First-principles data

1. SrNi2Ge [P6_3/mmc, hexagonal]: r²SCAN r2SCAN electron-phonon resistivity at 300 K in the lowest-resistivity direction, including any SOC correction 7.91 μΩ·cm